At the DFT-LDA level, half-Heusler BiCoZr shows a lowest optical phonon frequency at Γ (imaginary shown as negative) of 188.3 cm^-1.
At the PET-MAD-S 1.6 (machine-learned potential) level, Zn10SSe8Te in Cm shows a lowest optical phonon frequency at Γ (imaginary shown as negative) of 49.87 cm^-1.
According to rigid-ion Morse (force field), MgZn6O7 in R3m has a lowest optical phonon frequency at Γ (imaginary shown as negative) of 40.58 cm^-1.
At the PET-OMAD-S (machine-learned potential) level, the cadmium mercury zinc telluride CdHgZn2Te4 in R3m shows a lowest optical phonon frequency at Γ (imaginary shown as negative) of 21.23 cm^-1.
According to PET-MAD-S 1.6 (machine-learned potential), PbSiGe2 in P-4m2 has a lowest optical phonon frequency at Γ (imaginary shown as negative) of 59.79 cm^-1.
At the GFN1-xTB (tight binding) level, germanium in Ia-3 (under 2 GPa) shows a lowest optical phonon frequency at Γ (imaginary shown as negative) of 72.39 cm^-1.
At the MACE-MPA-0+D3(BJ) (machine-learned potential) level, Mo2Se3Te in P3m1 shows a lowest optical phonon frequency at Γ (imaginary shown as negative) of 20.91 cm^-1.
At the GGA-PBEsol level, ScTaC2 in R-3m shows a lowest optical phonon frequency at Γ (imaginary shown as negative) of 192.0 cm^-1.
According to SevenNet-0 (machine-learned potential), the Fe-Co-Mn compound FeCo2Mn in P4mm has a lowest optical phonon frequency at Γ (imaginary shown as negative) of 126.2 cm^-1.
At the GGA-PBE level, the rubidium lithium bismuth chloride Rb2LiBiCl6 in P4/mmm shows a lowest optical phonon frequency at Γ (imaginary shown as negative) of -29.09 cm^-1.
According to r²SCAN, PZT 50/50 in Pmm2 (space group Pmm2 prior to optimization) has a lowest optical phonon frequency at Γ (imaginary shown as negative) of 30.29 cm^-1.
At the PBE+D3(BJ) level, the molybdenum tungsten sulfide MoWS4 in P-6m2 ((0001) in-plane biaxial strain of -0.5%) shows a lowest optical phonon frequency at Γ (imaginary shown as negative) of 33.12 cm^-1.